{"compound": "double perovskite Ba2ScNbO6", "space_group": "Fm-3m", "system": "(110) surface plane, outermost layer half a layer of O, subsurface half a layer of O and Ba2ScNbO2, from the bulk band edges", "method": "HSE06", "ionization energy [eV]": 7.11}
{"compound": "high-temperature monoclinic bismuth(III) phosphate", "system": "F_O, site 2e, (x, y, z) = (0.37, 0.25, 0.6), μ limit with the lowest defect E_form", "method": "r2SCAN with HSE06 band edges", "formation energy with Fermi level in mid gap [eV]": 0.20}